Simulation summary

1. Ga2Al2P3Sb (C2, #5): HSE06 (remark: without LO-TO splitting) highest optical phonon frequency at Γ 437 cm⁻¹
2. W2S (P4/nmm, #129): rev-vdW-DF2 (remark: without LO-TO splitting) highest optical phonon frequency at Γ 273 cm⁻¹
3. La3Bi2S (Immm): PBEsol (remark: without LO-TO splitting) highest optical phonon frequency at Γ 205 cm⁻¹
4. NbAu (Pmma, #51): PET-OMat-S (machine-learned potential) (remark: without LO-TO splitting) highest optical phonon frequency at Γ 209 cm⁻¹
5. Ba2TaS2Se2 (I4/mmm, #139): HSE06 (remark: without LO-TO splitting) highest optical phonon frequency at Γ 371 cm⁻¹
6. ZrPdAuSn (F-43m): r2SCAN (remark: without LO-TO splitting) highest optical phonon frequency at Γ 141 cm⁻¹
7. AgInSe (Cmcm, #63), in the KInSe lattice: r2SCAN (remark: without LO-TO splitting) highest optical phonon frequency at Γ 180 cm⁻¹
8. LaZrBi (P4/nmm, #129): MACE-MPA-0 (machine-learned potential) (remark: without LO-TO splitting) highest optical phonon frequency at Γ 145 cm⁻¹
9. NbRhGe (F-43m, #216): PBEsol (remark: without LO-TO splitting) highest optical phonon frequency at Γ 246 cm⁻¹
10. Ga2Al2N3P (P3m1, #156), in the In2Al2N3P lattice: PBEsol (remark: without LO-TO splitting) highest optical phonon frequency at Γ 596 cm⁻¹
11. GeSi2C2Sn (I-4m2): HISS (remark: without LO-TO splitting) highest optical phonon frequency at Γ 722 cm⁻¹
12. Cs3RbAu2Bi2 (Pm, #6): PBEsol (remark: without LO-TO splitting) highest optical phonon frequency at Γ 150 cm⁻¹
13. Sr2LuPO6 (Fm-3m, #225), initial symmetry R-3: r2SCAN (remark: without LO-TO splitting) highest optical phonon frequency at Γ 845 cm⁻¹
14. ZrRhPdAu (Pmmm), -1.6% uniaxial strain along [010]: HSE06 (remark: without LO-TO splitting) highest optical phonon frequency at Γ 203 cm⁻¹
15. K4CdAs2 (R-3m, #166): PET-OMAD-S (machine-learned potential) (remark: without LO-TO splitting) highest optical phonon frequency at Γ 259 cm⁻¹
16. Ni3Al2Bi (P-6m2, #187): HISS (remark: without LO-TO splitting) highest optical phonon frequency at Γ 325 cm⁻¹